Calculated properties

[r2SCAN meta-GGA] aluminum substituted for titanium at the (113) twin boundary in C54-structured TiSi2, substitution at the Ti position 2.0 Å out of the GB plane, 1 solute/0.72 nm², a-axis shortest, c-axis longest (remark: not checked against measurements): ΔE_seg from a substitutional site in bulk TiSi2 (negative = attractive) = -0.61 eV